When NaPt4In4 (R-3m, no. 166) is calculated with DFT-r2SCAN, the theoretical band gap is 0.00 eV.
When TlTaF6 (R-3, no. 148) is calculated with DFT-r2SCAN, the theoretical band gap is 5.46 eV.